SrTiN2, (100) film, about 10 Å thick by DFT-HSE06 -> electron affinity χ 1.52 eV
SnSi3 in #44, (010) facet, 19.8 Å thick hydrogen-passivated film by DFT-PBEsol -> electron affinity χ 4.06 eV
scheelite-type SrCrO4, (001) facet, film 12.3 angstroms in thickness by r2SCAN+rVV10 -> electron affinity χ 4.61 eV
AlNbO4 in #109, (100) facet, film 9.7 angstroms in thickness by r2SCAN+D3(BJ) -> electron affinity χ 5.37 eV
SrCu2SiS4 in #121, (100) facet, film 9.2 angstroms in thickness by DFT (LDA) -> electron affinity χ 3.47 eV
ScSCl in Pmmn, sheet, 1 layer by rev-vdW-DF2 -> electron affinity χ 4.83 eV
RhSbS3, nanosheet by DFT (LDA) -> electron affinity χ 4.86 eV
SrGeV2O8 in #12, (100) facet, film 8.4 angstroms in thickness by DFT-HSE06 -> electron affinity χ 4.98 eV
SrCo4Ge6, slab model of the (001) surface, thickness t ≈ 8 Å (ordered-cell indices) by OFR2 -> electron affinity χ 4.26 eV
InP, slab model of the (110) surface, around 10 angstroms thick, outermost phosphorus swapped out for nitrogen by DFT (LDA) -> electron affinity χ 4.96 eV
Ga2PSb in #8, (010) facet, film 8.2 angstroms in thickness by DFT-HSE06 -> electron affinity χ 3.81 eV
Rb2ZrCl2I4 in C2/m, (001) surface, 19.2 Å film by r2SCAN+rVV10 -> electron affinity χ 3.50 eV
RbScTe2 in #166, (11-20) facet, film 8.5 angstroms in thickness by TASK -> electron affinity χ 2.27 eV
Ca2CdAsBi in #36, (100) facet, film 6.7 angstroms in thickness by DFT-PBEsol -> electron affinity χ 3.89 eV
rhombohedral La2CoMnO6, (11-20) facet, film 8.2 angstroms in thickness by DFT-r2SCAN -> electron affinity χ 4.49 eV
CsInBr2 in C2/c, (001) surface, 13.3 Å film by sX-LDA -> electron affinity χ 2.06 eV
TaO2I in #63, nanosheet, 2-layer stack by SCAN -> electron affinity χ 4.80 eV
Ca2CdSb2 in Pnma, (010) surface, 9.2 Å film by AM05 -> electron affinity χ 2.93 eV
TeSe in #19, (100) facet, film 9.5 angstroms in thickness by DFT-r2SCAN -> electron affinity χ 4.62 eV
ZnBi2F8 in #12, (010) facet, film 7.3 angstroms in thickness by HISS -> electron affinity χ 2.59 eV
Ca2PbI6 in P-31m, sheet, 1 layer by rVV10 -> electron affinity χ 3.18 eV
WMo3Se4Te4, nanosheet by r2SCAN+D3(BJ)-ATM (remark: doubtful) -> electron affinity χ 4.28 eV
In2GaAlS6 in #15, (010) facet, film 7.8 angstroms in thickness by DFT-PBEsol -> electron affinity χ 5.00 eV
Hf3SSe2Te3 in #146, nanosheet, 2-layer stack by r2SCAN+D3(BJ) -> electron affinity χ 4.74 eV
Hg2SnSiAs4 in #82, (100) facet, film 9.0 angstroms in thickness by DFT-r2SCAN -> electron affinity χ 4.29 eV
SrIn2I4 in #12, (100) facet, film 12.2 angstroms in thickness by PBEsol+D3(BJ) -> electron affinity χ 3.26 eV
TlPS3 in #71, (110) facet, film 10.2 angstroms in thickness by DFT-r2SCAN -> electron affinity χ 3.77 eV
Hf3Ti2S4Se6, nanosheet by rMS-RPBEl -> electron affinity χ 5.08 eV
K2NaNbO4 in I-4, (100) surface, 14.3 Å film by DFT-HSE06 -> electron affinity χ 1.87 eV
InClBr2 in #5, nanosheet, 2-layer stack by DFT-r2SCAN -> electron affinity χ 4.16 eV
Cd5S2Se3 in #5, (100) facet, film 14.2 angstroms in thickness by DFT-r2SCAN -> electron affinity χ 4.87 eV
LaPtI in P-3m1, sheet, 2 layers by HSE06+D3 -> electron affinity χ 3.84 eV